| Crystal | Symmetry | System | Theory | Density of electronic states g(E) within roughly 0.4 eV on either side of the Fermi level [states/eV per atom] |
|---|---|---|---|---|
| TaNb14Ir | Cmmm, #65 | neutral V_Nb defect (site 6 of 6), 32-atom cell | LDA | 1.157 |